PBEsol (partly with r²SCAN force constants) + T-matrix and Boltzmann transport predicts that silicon-site rhodium (Rh(Si)) in 4H-SiC (4H structure, h site of the Si sublattice, defect charge +1, 1 × 10^20 defects per cm³, scattering by free carriers omitted, mean over directions) (remark: the same calculation in r2SCAN missed its lab check on dopants that give free carriers; the defect's scattering is probably a little low; from a small supercell, whose images affect the defect strongly) has a κ_L (300 K, boundary MFP 20 nm) of 24.8 W m⁻¹ K⁻¹, a κ_L (300 K, boundary MFP 100 nm) of 52.4 W m⁻¹ K⁻¹ and a κ_L (300 K, boundary MFP 1000 nm) of 85.7 W m⁻¹ K⁻¹. HSE06 (partly with r²SCAN force constants) + T-matrix and Boltzmann transport gives the O vacancy in ZnO (q = +2, defect density 1×10²⁰ cm⁻³, without phonon-carrier scattering, orientational average) (remark: the same calculation in r2SCAN missed its lab check on dopants that give free carriers; the defect's scattering is probably a little low; a lower structure may have been missed; this charge state may not be the stable one) a κ_L (300 K, boundary MFP 20 nm) of 8.42 W m⁻¹ K⁻¹, a κ_L (300 K, boundary MFP 100 nm) of 14.3 W m⁻¹ K⁻¹ and a κ_L (300 K, boundary MFP 1000 nm) of 21.9 W m⁻¹ K⁻¹. HSE06 (partly with r²SCAN force constants) + T-matrix and Boltzmann transport predicts that aluminum-site lanthanum (La(Al)) in α-Al2O3 (neutral charge state, relaxed off-site La, defect density 1e20 cm^-3, orientation-averaged) (remark: the same calculation in r2SCAN missed its lab check; may not be converged in the phonon mesh) has a lattice thermal conductivity at 300 K with defect scattering from the mass difference only of 27.9 W m⁻¹ K⁻¹ and a κ_lat at 300 K with the defect modeled as a pure force-constant perturbation of 30.6 W m⁻¹ K⁻¹. HSE06 (partly with r²SCAN force constants) + T-matrix and Boltzmann transport gives gallium-site niobium (Nb(Ga)) in ZnInGaO4 in R3m (ordered cell, q = +2, no phonon-electron scattering, isotropic average) (remark: the same calculation in r2SCAN missed its lab check on dopants that give free carriers; the defect's scattering is probably a little low; the real, disordered material conducts heat much less well) a κ_L at 300 K with 1 × 10¹⁷ defects/cm³ of 25.4 W m⁻¹ K⁻¹, a 300 K lattice thermal conductivity at a defect density of 1E18 cm-3 of 25.4 W m⁻¹ K⁻¹, a lattice thermal conductivity (LTC) with 1 × 10^19 defects/cm^3 at T = 300 K of 25.1 W m⁻¹ K⁻¹, a κ_L at 300 K with 1 × 10²⁰ defects/cm³ of 22.7 W m⁻¹ K⁻¹ and a phonon heat conductivity for 1 × 10²¹ defects per cubic centimeter at 300 K of 14.8 W m⁻¹ K⁻¹. PBEsol (partly with r²SCAN force constants) + T-matrix and Boltzmann transport gives aluminum-site nickel (Ni(Al)) in AlN (charge state 0, 3 unpaired spins, defect concentration 1e20 cm⁻³, isotropic average) (remark: the same calculation in r2SCAN missed its lab check; leaves out scattering by the defect's spin or reorientation) a lattice thermal conductivity at 300 K with defect scattering from the mass difference only of 201 W m⁻¹ K⁻¹ and a κ_lat at 300 K with the defect modeled as a pure force-constant perturbation of 239 W m⁻¹ K⁻¹. r²SCAN + T-matrix and Boltzmann transport gives gallium-site lanthanum (La(Ga)) in GaN (N_defect = 1E+20 cm-3, zero defect charge) (remark: this method missed its lab check) a κ_L (⊥ c, 300 K) of 91.4 W m⁻¹ K⁻¹ and a κ_L ∥ c at 300 K of 90.5 W m⁻¹ K⁻¹. r²SCAN + T-matrix and Boltzmann transport predicts that phosphorus-site hydrogen (H(P)) in GaP (+2 charge state, H displaced from the lattice site on relaxation, without phonon–carrier scattering) (remark: this method missed its lab check on dopants that give free carriers; the defect's scattering is probably a little low; rough, as an atom is too loosely held to be harmonic) has a κ_L at 300 K with 1 × 10¹⁷ defects/cm³ of 101 W m⁻¹ K⁻¹, a 300 K lattice thermal conductivity at a defect density of 1E18 cm-3 of 87.1 W m⁻¹ K⁻¹, a lattice thermal conductivity (LTC) with 1 × 10^19 defects/cm^3 at T = 300 K of 53.3 W m⁻¹ K⁻¹ and a κ_L at 300 K with 1 × 10²⁰ defects/cm³ of 24.3 W m⁻¹ K⁻¹. PBEsol (partly with r²SCAN force constants) + T-matrix and Boltzmann transport gives a substitutional sodium impurity (Na(C)) in diamond (C) (neutral charge state, spin moment 3 μ_B, defect density 1×10²⁰ cm⁻³) (remark: the same calculation in r2SCAN missed its lab check; leaves out scattering by the defect's spin or reorientation; from a small supercell, whose images affect the defect strongly; rough, as a distortion around the defect is nearly unstable) a κ_L (300 K, boundary MFP 20 nm) of 63.5 W m⁻¹ K⁻¹, a κ_L (300 K, boundary MFP 100 nm) of 173 W m⁻¹ K⁻¹ and a κ_L (300 K, boundary MFP 1000 nm) of 342 W m⁻¹ K⁻¹. PBEsol (partly with r²SCAN force constants) + T-matrix and Boltzmann transport gives silicon-site magnesium (Mg(Si)) in beta-Si3N4 in P63/m (q = -2, defect density 1×10²⁰ cm⁻³, without phonon-carrier scattering, orientational average) (remark: the same calculation in r2SCAN missed its lab check on dopants that give free carriers; the defect's scattering is probably a little low; this method makes the pure crystal's conductivity far too high) a κ_L (300 K, boundary MFP 20 nm) of 16.7 W m⁻¹ K⁻¹, a κ_L (300 K, boundary MFP 100 nm) of 32.1 W m⁻¹ K⁻¹ and a κ_L (300 K, boundary MFP 1000 nm) of 57.5 W m⁻¹ K⁻¹. r²SCAN + T-matrix and Boltzmann transport gives gallium-site palladium (Pd(Ga)) in GaAs (q = -1, defect density 1×10²⁰ cm⁻³, without phonon-carrier scattering) (remark: this method missed its lab check on dopants that give free carriers; rough, as its electronic state depends on the k-points; rough, as an atom is too loosely held to be harmonic; sensitive to a small gap between the defect's levels) a lattice thermal conductivity at 300 K with defect scattering from the mass difference only of 37.9 W m⁻¹ K⁻¹. PBEsol (partly with r²SCAN force constants) + T-matrix and Boltzmann transport predicts that aluminum-site cobalt (Co(Al)) in zincblende AlP (q = -1, S = 3/2, without phonon–carrier scattering, n_def = 1×10²⁰ cm⁻³) (remark: the same calculation in r2SCAN missed its lab check on dopants that give free carriers; leaves out scattering by the defect's spin or reorientation) has a lattice thermal conductivity at 300 K with defect scattering from the mass difference only of 60.5 W m⁻¹ K⁻¹.